Simulation summary

Sc3Zn4Sn2 (P-62m) by r2SCAN -> formation enthalpy -0.48 eV atom⁻¹
RuCo4InGa2 (I4/mmm, tetragonal) by r2SCAN (remark: doubtful: it includes the strain energy of another functional's geometry) -> formation enthalpy 0.08 eV atom⁻¹
NaAlP2Se6 (C2, monoclinic), 2D sheet, 2L by HSE12 -> ionization potential (IP) 6.94 eV
La2Ni2In(100) slab (P4/mbm, tetragonal), film thickness 11.3 Å by r2SCAN -> γ_surf 1.13 J m-2
ordered Si0.5Ge0.25Sn0.25 (P3m1, trigonal), neutral Sn-site vacancy (next to 4 Si), supercell size: 36 atoms, reference: pure elements by LDA (remark: doubtful: it includes the strain energy of another functional's geometry) -> E_form 2.51 eV
ThIrSi3 (I4mm, tetragonal), neutral Si-on-Ir antisite, supercell size: 25 atoms by r2SCAN -> mean outward relaxation of the nearest neighbours around the defect 0.108 angstrom, maximum host-atom displacement Δr_max 0.135 angstrom
BaMg11Zn (C2/m), neutral Ba vacancy, 52-atom cell by optB88-vdW -> density of electronic states g(E) within roughly 0.4 eV on either side of the Fermi level 0.422 states/eV per atom
Ir2Cu2S5O (P1, triclinic) by r2SCAN -> average distance from S to its 3 nearest neighbors 2.304 angstrom